First-principles data

| Formula | Symmetry | Case | Theory | Pair binding energy for Y_Hf⁰ + Va_O²⁺ -> (Y_Hf–Va_O)²⁺ (energy released on pairing) [eV] | Pair binding energy for Y_Hf¹⁻ + Va_O²⁺ -> (Y_Hf–Va_O)¹⁺ (energy released on pairing) [eV] | Pair binding energy for Y_Hf¹⁻ + Va_O¹⁺ -> (Y_Hf–Va_O)⁰ (energy released on pairing) [eV] | Pair binding energy for Y_Hf¹⁻ + Va_O⁰ -> (Y_Hf–Va_O)¹⁻ (energy released on pairing) [eV] | Pair binding energy for Y_Hf¹⁻ + Va_O²⁻ -> (Y_Hf–Va_O)³⁻ (energy released on pairing) [eV] |
|---|---|---|---|---|---|---|---|---|
| hafnium oxide | Pca2_1 | Y–vacancy complex (Y_Hf–Va_O) | PBE0 | 0.51 | 0.74 | 0.59 | 0.04 | -0.06 |